Calculated properties

intermetallic Mg₂TiPd₃ (space group Cmmm)
functional: DFT-r2SCAN
permittivity at 633 nm (ε1): -3.8
permittivity at 633 nm (ε2): 17

Sc₆Mg₂O (scandium magnesium oxide) (space group Fm-3m)
functional: DFT-r2SCAN
magnetic moment: 0.12 μB/atom